DFT results

Compound, System, Theory, Remark, ΔE‡ relative to the adsorbed reactants [eV], Transition-state energy minus the sum of the isolated reactant energies [eV], Transition-state energy relative to the adsorbed products [eV]
amorphous SiO2 with 4.1 Si-CH3 per nm², "etch step (*O)3Si(CH3) + HF(g) → (*O)3SiF + CH4(g) (HF replacing CH3), at the Si that starts bonded to O at 1.61, O at 1.64, O at 1.66 and C at 1.84 Å, whose 1.84 Å bond breaks, 1.45 nm² cell", rev-vdW-DF2//r2SCAN+rVV10, r2SCAN+rVV10 missed its lab check on barriers; may include the release of crowding strain; one patch of a glass that a learned potential made; one site of one small amorphous model, 1.96, 1.54, 3.20